Crystal & Case & Method & Remark & Nearest-neighbor C–B distance [Å] & Spring constant for stretching between carbon and the closest boron atom [eV/Å²] & C–As distance to the 2 nearest As neighbors [Å] & Spring constant along the C–As axis for each of the 2 nearest As atoms [eV/Å²] \\
\hline
cubic BAs & C at an interstitial site, defect charge +1, spin magnetic moment 1 μ$_B$ & HSE06 hybrid DFT & from a small supercell, whose images affect the defect strongly & 1.43 & 34.3 & 1.88 & 14.8 \\